First-principles data

## MgGe2O5 in P-1
DFT (r2SCAN) results
elastic constant (C24): 11.9 GPa
elastic constant (C25): 11.5 GPa
elastic constant (C26): -43.6 GPa
elastic constant (C34): -11.7 GPa
elastic constant (C35): 21.1 GPa
elastic constant (C36): -14.3 GPa

## ThSi2 in P6/mmm
DFT (r2SCAN) results
elastic constant (C11): 157 GPa
elastic constant (C12): 102 GPa
elastic constant (C13): 75.4 GPa
elastic constant (C33): 205 GPa
elastic constant (C44): 84.3 GPa

## NbPdTe5 in Pnma, no. 62
r2SCAN+rVV10 results
elastic constant (C11): 115 GPa
elastic constant (C12): 38.4 GPa
elastic constant (C13): 25.2 GPa
elastic constant (C22): 101 GPa
elastic constant (C23): 17.2 GPa
elastic constant (C33): 27.3 GPa

## NiSeO2 in P1
r2SCAN+U results
elastic constant (C45): -2.2 GPa
elastic constant (C46): 2.2 GPa
elastic constant (C56): -5.1 GPa

## Mn5Ge3B in P6_3/mcm, no. 193
DFT (r2SCAN) results
elastic constant (C11): 267 GPa
elastic constant (C12): 84.3 GPa
elastic constant (C13): 65.5 GPa
elastic constant (C33): 263 GPa
elastic constant (C44): 74.3 GPa

## M-type gadolinium tantalate in C2/c, no. 15
DFT (r2SCAN) results
elastic constant (C11): 278 GPa
elastic constant (C12): 81.2 GPa
elastic constant (C13): 141 GPa
elastic constant (C22): 231 GPa
elastic constant (C23): 103 GPa
elastic constant (C33): 289 GPa

## AuAsSe in P2_1/c, no. 14
r2SCAN+rVV10 results
elastic constant (C46): -4.0 GPa

## YPO4·2H2O in C2/c, no. 15
r2SCAN+rVV10 results
elastic constant (C44): 25.4 GPa
elastic constant (C55): 40.8 GPa
elastic constant (C66): 17.3 GPa
elastic constant (C15): -16.7 GPa
elastic constant (C25): -11.2 GPa
elastic constant (C35): -19.5 GPa

## BaGaF6 in R-3m, no. 166
DFT (r2SCAN) results
elastic constant (C11): 84.6 GPa
elastic constant (C12): 68.9 GPa
elastic constant (C13): 30.4 GPa
elastic constant (C33): 119 GPa
elastic constant (C44): 18.3 GPa
elastic constant (C14): -8.8 GPa

## TbPtAl in Pnma, no. 62
DFT (r2SCAN) results
elastic constant (C11): 169 GPa
elastic constant (C12): 89.3 GPa
elastic constant (C13): 97.5 GPa
elastic constant (C22): 188 GPa
elastic constant (C23): 96.7 GPa
elastic constant (C33): 173 GPa

## SrMgInGe2 in I-4m2, no. 119
DFT (r2SCAN) results
elastic constant (C11): 100 GPa
elastic constant (C12): 21.6 GPa
elastic constant (C13): 32.9 GPa
elastic constant (C33): 82.5 GPa
elastic constant (C44): 11.8 GPa
elastic constant (C66): 26.5 GPa

## Y3PdZn3Si2 in P-62m, no. 189
DFT (r2SCAN) results
elastic constant (C11): 139 GPa
elastic constant (C12): 38.0 GPa
elastic constant (C13): 87.6 GPa
elastic constant (C33): 146 GPa
elastic constant (C44): 80.0 GPa